Computed values

crystal, case, theory, remark, surface stress along the cell's 5.18 Å edge (positive if tensile) [N/m], surface stress perpendicular to the cell's 5.18 Å edge (positive if tensile) [N/m], magnitude of the shear surface stress along the cell's 5.18 Å edge [N/m]
freestanding (100)-oriented monoclinic HfO₂ (P21/c) thin film with a thickness of 6 cation layers, with 1 × (O added as a peroxide) on each face per 27 Å² cell, r2SCAN+rVV10, not checked against measurements, 0.49, -1.32, 0.22
unsupported (100) nanosheet comprising 12 cationic layers of t-Hf₀.₅Zr₀.₅O₂ (P42/nmc), "indexed on a 3.6 × 3.6 × 5.2 Å cell, Hf and Zr in alternate planes, bare", r2SCAN+rVV10, not checked against measurements; it may have no barrier to the lower form; only metastable, -2.26, 8.96, 0.09